Simulation summary

| compound | symmetry | case | method | remark | result | lab value |
|---|---|---|---|---|---|---|
| B20 RhSi | P213 | - | r2SCAN | - | lattice constant a 4.683 Å | a = 4.675 Å (FeSi type (B20), X-ray diffraction) |
| sphalerite-structure Al0.75Sc0.25N:La (16.7 at.% of cations) | - | unstressed, disorder represented by a single Al28Sc12La8N48 quasirandom cell | r2SCAN | not checked against measurements | lattice constant a 4.679 Å | - |
| polar orthorhombic (Pca21) Hf0.5Zr0.5O2 with Gd on 6.25% of the cation sites and compensating vacancies on 1.56% of the O sites | - | (111) film at +3% biaxial strain, one quasi-random Hf15Zr15Gd2O63 cell | PBEsol | not checked against measurements | lattice constant a 5.318 Å; lattice constant b 5.122 Å; lattice constant c 5.131 Å | - |
| sphalerite-structure GaN:B (25 at.% of cations) | - | unstressed, disorder represented by a single Ga36B12N48 quasirandom cell | LDA | not checked against measurements | lattice constant a 4.240 Å | - |